Simulation summary

Crystal	Symmetry	Functional	Remark	Result	expt.
Ta4InTe4Se4	F-43m	LAK	doubtful: the average over energy may be far from the value at the Fermi level itself, and can even change the other way	density of states within about 0.4 eV of the Fermi energy 0.597 states/eV per atom	-
TiLi₂O₃	Immm, orthorhombic	PBEsol	-	cell length a 2.907 Å; b-axis lattice constant 3.946 Å; unit-cell parameter c 8.883 Å; theoretical density 3.577 g/cm3; mean nearest-neighbor separation 1.972 Å; shortest O nearest-neighbour distance 1.965 Å	TiLi2O3 (C2/c): density = 3.42 g/cm³
MoCo3Ge4	R3	RPBE	-	density of states within about 0.2 eV of the Fermi energy 0.806 states/eV per atom; spin polarisation in the vicinity of the Fermi level -15.40 %; highest spin moment of any atom 0.321 μB	-
ZrTiO4	Pnc2	WC	doubtful	harmonic mean of the directional hole effective masses 3.024 mₑ	-